DFT (r2SCAN) gives KCdAs (space group #194) a crystal density of 4.21 g/cc, a signed distance to the hull of all other phases (positive above) of 20 meV/atom and a cohesion energy of 2.14 eV atom⁻¹.